1. BiPb2TaO6 (space group Pmm2): DFT (PBE) softest optical mode frequency at q = 0 (negative if unstable) -133.3 cm⁻¹
2. trigonal CoCu2 (space group P-3m1): EAM (force field) softest optical mode frequency at q = 0 (negative if unstable) 94.31 cm⁻¹
3. GeS, sheet: DFT (PBEsol) softest optical mode frequency at q = 0 (negative if unstable) 84.53 cm⁻¹
4. rhombohedral Fe4CuNi2 (space group R-3m): PET-OMat-S (machine-learned potential) softest optical mode frequency at q = 0 (negative if unstable) 105.8 cm⁻¹
5. trigonal NiZnSn2 (space group P-3m1), under biaxial strain of -2% in the (0001) plane: DFT-LDA softest optical mode frequency at q = 0 (negative if unstable) 146.2 cm⁻¹
6. rhombohedral NiCuAl2 (space group R3m): EAM (force field) (remark: doubtful: it relaxed to a cell whose proportions differ from the given one's by over 8%) softest optical mode frequency at q = 0 (negative if unstable) 83.61 cm⁻¹
7. In3Al2BAs6 (space group Cm): SevenNet-0 (machine-learned potential) softest optical mode frequency at q = 0 (negative if unstable) 36.09 cm⁻¹
8. hexagonal Zr7Nb2 (space group P-6m2): PET-MAD-S 1.6 (machine-learned potential) softest optical mode frequency at q = 0 (negative if unstable) 55.36 cm⁻¹
9. rhombohedral ordered GeSe0.5Te0.5 (space group R-3m): DFT (PBEsol) softest optical mode frequency at q = 0 (negative if unstable) -79.73 cm⁻¹
10. Sc7AlN8 (space group Fmm2): MACE-MPA-0+D3(BJ) (machine-learned potential) softest optical mode frequency at q = 0 (negative if unstable) 107.2 cm⁻¹
11. tetragonal ordered PbTe0.5S0.5 (space group P-4m2): DFT (PBE) softest optical mode frequency at q = 0 (negative if unstable) 15.83 cm⁻¹
12. CoPd2Ni (space group Cmmm): EAM (force field) softest optical mode frequency at q = 0 (negative if unstable) 53.09 cm⁻¹
13. CdZnSe2 (space group P63mc), on the lattice of HgZnSe2: DFT (PBEsol) softest optical mode frequency at q = 0 (negative if unstable) 30.83 cm⁻¹
14. ZrPtSi (space group Pnma): PET-MAD-S 1.6 (machine-learned potential) softest optical mode frequency at q = 0 (negative if unstable) 72.60 cm⁻¹
15. tetragonal niobium monophosphide (NbP) (space group I41md), (001)-plane biaxial strain: +2.25%, cell clamped out of plane: PET-OMat-S (machine-learned potential) softest optical mode frequency at q = 0 (negative if unstable) 168.8 cm⁻¹
16. L10 PtPd, under biaxial strain of -1.5% in the (001) plane: DFT (PBEsol) softest optical mode frequency at q = 0 (negative if unstable) 145.3 cm⁻¹
17. Fe9AuSn2 (space group Cmmm): MACE-MPA-0 (machine-learned potential) softest optical mode frequency at q = 0 (negative if unstable) 63.22 cm⁻¹
18. monoclinic HfGe2SiO8 (space group P2): DFT (PBE) softest optical mode frequency at q = 0 (negative if unstable) 115.2 cm⁻¹, average ε∞ 4.547, long-wavelength refractive index n∞ averaged over polarisation directions 2.132
19. trigonal ordered In0.5Ga0.5Se0.5Te0.5 (space group P-3m1): MACE-MPA-0+D3(BJ) (machine-learned potential) softest optical mode frequency at q = 0 (negative if unstable) 16.39 cm⁻¹
20. cubic CsKAgAuCl6 (space group F-43m): PET-OMAD-S (machine-learned potential) softest optical mode frequency at q = 0 (negative if unstable) -122.0 cm⁻¹
21. tetragonal ordered CdS0.5Se0.5 (space group P-4m2): DFT-LDA softest optical mode frequency at q = 0 (negative if unstable) 45.84 cm⁻¹
22. 2H-tungsten(IV) selenide, uniaxial [11-20] strain of +2%: CHGNet 0.3.0+D3(BJ) (machine-learned potential) softest optical mode frequency at q = 0 (negative if unstable) 16.89 cm⁻¹
23. orthorhombic GeSi2 (space group Imma), under 3 GPa pressure: PET-OMat-S (machine-learned potential) softest optical mode frequency at q = 0 (negative if unstable) 99.42 cm⁻¹
24. trigonal HfV5CN5 (space group P3m1): MACE-MPA-0 (machine-learned potential) softest optical mode frequency at q = 0 (negative if unstable) 66.72 cm⁻¹
25. SnSi5C6 (space group Pm): GFN1-xTB (tight binding) softest optical mode frequency at q = 0 (negative if unstable) 122.4 cm⁻¹
26. monoclinic Li2VInO4 (space group P2/m): SevenNet-0 (machine-learned potential) softest optical mode frequency at q = 0 (negative if unstable) 69.00 cm⁻¹
27. 1T-PtSe2 (space group P-3m1), at 1.5 GPa: DFT-LDA softest optical mode frequency at q = 0 (negative if unstable) 165.8 cm⁻¹
28. A15 Cr3Ge, keeping the Cr3Si lattice: DFT (PBEsol) softest optical mode frequency at q = 0 (negative if unstable) 171.7 cm⁻¹
29. PdNiSi (space group P63/mmc): PET-OMat-S (machine-learned potential) softest optical mode frequency at q = 0 (negative if unstable) -103.4 cm⁻¹
30. platinum disulphide (PtS2), two-dimensional structure, keeping the PtSe2 lattice: MACE-MPA-0 (machine-learned potential) softest optical mode frequency at q = 0 (negative if unstable) 278.4 cm⁻¹
31. trigonal InBNP (space group P3m1): DFT (PBE) softest optical mode frequency at q = 0 (negative if unstable) 129.6 cm⁻¹
32. chalcopyrite beryllium silicon nitride, uniaxial [001] strain of +1.2%: DFT (PBE) softest optical mode frequency at q = 0 (negative if unstable) 433.2 cm⁻¹, average ε∞ 4.587, long-wavelength refractive index n∞ averaged over polarisation directions 2.142, extraordinary minus ordinary refractive index 0.016